Task: estimate the r²SCAN result for YNbB4 (021) [Pmmm, #47].
Answer: work function Φ 4.22 eV

Task: estimate the r²SCAN result for the (01-17) surface of Ti2Be2C3 [P-3m1].
Answer: work function Φ 4.46 eV

Task: estimate the r²SCAN result for TiFe4Co4ZnGa2 (112) [I-4m2, #119].
Answer: work function Φ 4.14 eV

Q: What does r²SCAN give for BaPd3Sb4 (010) [Cmcm, #63]?
A: The work function Φ is 4.16 eV.